| crystal | system | functional | remark | ⁶⁷Zn NMR quadrupolar coupling parameter C_Q [MHz] |
|---|---|---|---|---|
| amorphous InGaZnO4 of low density (4.75 g/cm³) | Zn atom (bonded to 4 O; 3.63 Å from the defect) at an O vacancy holding one H (charge -1; as H on metal; the missing O was bonded to 2 In, 1 Ga and 1 Zn; nearest metals Zn at 2.1 Å, Ga at 2.2 Å, In at 2.6 Å, Ga at 3.2 Å and In at 3.2 Å) | LAK on r2SCAN geometries | such values missed their lab check; a learned potential made the glass; it may ionize in a larger cell; metals trap two of the electrons, and in HSE06 such forms are almost never as stable as charge +1; includes a lasting rearrangement of the glass | 40.2 |